compound, space group, experiment, theory, result
Cu6CdO8, Fm-3m, -, r2SCAN meta-GGA, compression modulus 146 GPa
Ho5Al2Bi2 (100), Cmce, -, r2SCAN+rVV10, γ_surf 0.8 J/m²
BaAlBO4, Cm, -, diffusion Monte Carlo on cohesion (with LDA's fixed nodes), cohesive energy E_coh from diffusion quantum Monte Carlo 6.30 eV atom⁻¹
Ga2Si2O7 (100), C2/c, -, r2SCAN meta-GGA, E_vac − E_VBM 8.6 eV
Sr2Rh2Al, C2/c, -, r2SCAN meta-GGA, atomic volume 23 A^3/atom
BaGe2, Pnma, band gap 1.0 eV (orthorhombic), HSE06 with spin-orbit coupling, calculated band gap 1.0 eV
Mg3MoN4, Pmn21, -, r2SCAN meta-GGA, atomic volume 13 A^3/atom
ordered Mg0.5Hg0.5Te, R3m, -, HSE06 hybrid DFT, calculated smallest direct gap 1.03 eV
Na2H4Te2O7, P-1, -, r2SCAN meta-GGA, shear modulus 15 GPa; Young's modulus of elasticity 38 GPa
AgCdAlTe3 (112), Cm, -, r2SCAN+rVV10, γ_surf 0.4 J/m²
Ba3(PO4)2, R-3m, -, HSE06 hybrid DFT, calculated smallest direct gap 7.10 eV
Lu3Th, P63/mmc, -, r2SCAN meta-GGA, total magnetic moment per atom 0.2 μB/atom
LiGe3SbTe5, R3m, -, r2SCAN meta-GGA, compression modulus 32 GPa
ordered V3W1.5Mo0.5, P2_1/m, -, GGA-PBEsol, compression modulus 244 GPa
Ca3GaAs3, Pnma, -, HSE06 hybrid DFT, calculated band gap 1.0 eV
Fe4Ni3, P-1, -, r2SCAN meta-GGA, atomic volume 11 A^3/atom